* AlF₃, Al PKA, α-AlF₃, 6 F neighbours, 176-atom supercell at 0 K, PKA direction [1 -0.14 -0.86 -0.18], 22° from the closest bond direction, impact parameter 0.5 Å with the F atom 4.1 Å ahead, single trajectory at E_PKA = 56.3 eV: HSE06 on r2SCAN geometries (remark: not checked against measurements) E_stored (relaxed defect configuration) 5.54 eV
* a Ga vacancy near the interface of Al2O3 on Ga-terminated GaAs(001), 0.8 Å into the GaAs from interface 1, the upper cation-terminated (001) face of GaAs against Al2O3, at a site bonded to 2 As + 2 O, Fermi level at the VBM of GaAs, against α-Ga: hybrid DFT (HSE06) (remark: one site in one model; includes a wider rearrangement of the stack; not converged with the cell's size; a hybrid's energy for a metal is a doubtful reference; not checked against measurements) defect formation energy in charge state +1 3.08 eV
* Si–N bond cleavage in the silicon nitride cluster model Si(NHSiH₃)₂(NH₂)-NH₂ by HF with HCl in aqueous solution, extra explicit H2O: 3, etchant: 1 mol/L, preassociated, mechanism: associative, path: alternative to lowest found: r2SCAN-D4/SMD//B3LYP-D4 (remark: this method missed its lab check; ωB97M-V's Si-N barriers are far below those from measured etch rates) Gibbs free energy of activation ΔG‡ at 25 °C for the greatest climb from the reactants or any previously reached minimum 39.8 kJ mol⁻¹
* monoclinic HfO₂ (space group P2₁/c), lithium–titanium defect pair (Liᵢ–Ti_{Hf}), charge 0, spin 1/2, about C1 symmetry, nucleus: O with 1 Ti at 2.02 Å and 2 Hf at 2.03 Å, 2.02 Å from the atom with the most spin: PBEsol on HSE06 geometries ¹⁷O A_iso 2.81 MHz, anisotropic ¹⁷O hyperfine coupling constant b (A∥ = a + 2b) -1.90 MHz, nuclear quadrupole coupling constant of ¹⁷O 0.71 MHz, Voronoi atomic spin population ρ 0.013 electrons